DFT results

With B2GP-PLYP-D3(BJ)//ωB97X-D3(BJ), we obtain for the gas-phase dissociative ionization e⁻ + ZnMe(NiPr2) → Zn(NiPr2) + CH3⁺ + 2 e⁻ (remark: not checked against measurements) an Eth (thermochemical, 0 K) of 12.98 eV.
Calculations on the ionizing electron–TaCl4(OH) collision in the gas phase that yields the TaCl4 cation, a neutral OH fragment and 2 free electrons with r2SCAN-D4//ωB97X-D3(BJ) (remark: not checked against measurements) yield an Eth (thermochemical, 0 K) of 11.43 eV.